Crystal, Case, Theory, Remark, Result
"tetragonal (P42/nmc) HfO2 co-doped with Gd on 12.5% and Si on 6.25% of the cation sites, with compensating vacancies on 3.12% of the O sites", "fully relaxed Hf26Gd4Si2O62 supercell, one special quasi-random structure", HSE06 hybrid DFT, "not checked against measurements; the tetragonal cell is distorted, and is tetragonal only on average; 4f levels left out", computed energy gap (counting any defect levels) 6.0 eV
antipolar orthorhombic (Pbca) HfO2 with Ga on 12.5% of the cation sites and Nb on 12.5% of the cation sites, "stress-free, one quasi-random Hf24Ga4Nb4O64 cell", HSE06 on r²SCAN+rVV10 geometries, not checked against measurements, computed energy gap (counting any defect levels) 4.5 eV
"layered hexagonal GaN alloyed with Zn and Zr (12.5% and 12.5% of the cation sublattice, respectively), flat layers imposed", "fully relaxed Ga36Zn6Zr6N48 supercell, one special quasi-random structure", HSE06 on r²SCAN+rVV10 geometries, this method missed its lab check, computed energy gap (counting any defect levels) 2.2 eV
antipolar orthorhombic (Pbca) HfO2, "clamped to the polar phase's (111) plane at -3% biaxial strain, in its own lowest orientation", HSE06 on r²SCAN+rVV10 geometries, not checked against measurements, computed energy gap 6.1 eV
layered hexagonal (held flat) AlN with Li on 4.17% of the cation sites and V on 4.17% of the cation sites, "stress-free, one quasi-random Al44Li2V2N48 cell", HSE06 on r²SCAN+rVV10 geometries, this method missed its lab check, computed energy gap (counting any defect levels) 1.4 eV
"vacancy-compensated Sr-doped Pca2₁ HfO2, Sr on 6.25% of cation sites and vacancies on 3.12% of O sites", "fully relaxed Hf30Sr2O62 supercell, one special quasi-random structure", DFT-LDA, not checked against measurements, computed energy gap (counting any defect levels) 3.5 eV
"Al- and V-codoped o-HfO2 (Pca2₁), Al at 3.12% and V at 3.12% of the cation sublattice", "fully relaxed Hf30AlVO64 supercell, one special quasi-random structure", r²SCAN+rVV10, not checked against measurements, computed energy gap (counting any defect levels) 1.9 eV
wurtzite ZnO with Na on 4.17% of the cation sites and In on 4.17% of the cation sites, "stress-free, one quasi-random Zn44Na2In2O48 cell", HSE06 hybrid DFT, this method missed its lab check, computed energy gap (counting any defect levels) 2.4 eV
monoclinic (P21/c) ZrO2 with Y on 12.5% of the cation sites and compensating vacancies on 3.12% of the O sites, "clamped to the polar phase's (111) plane at +2% biaxial strain, in its own lowest orientation, one quasi-random Zr28Y4O62 cell", HSE06 on r²SCAN+rVV10 geometries, not checked against measurements, computed energy gap (counting any defect levels) 5.1 eV
wurtzite-structure AlN with 33.3% of its cation sites occupied by Yb, "no applied stress, one quasirandom Al32Yb16N48 supercell, lowest-energy route found for polarity inversion of 48 f.u., path unconstrained", HSE06 on r²SCAN+rVV10 geometries, 4f levels left out, computed energy gap (at the transition state) 3.9 eV
polar orthorhombic (Pca21) ZrO2 with La on 3.12% of the cation sites and Nb on 3.12% of the cation sites, "stress-free, one quasi-random Zr30LaNbO64 cell, uniform polarization reversal with oxygen crossing the cation planes, through Pbcm", HSE06 on r²SCAN+rVV10 geometries, -, computed energy gap (at the transition state) 4.8 eV
wurtzite-structure AlN with 8.33% of its cation sites occupied by La, "(0001) film, +3% biaxial strain, one Al44La4N48 SQS", r²SCAN+rVV10, the same calculation in HSE06 missed its lab check, computed energy gap (counting any defect levels) 3.3 eV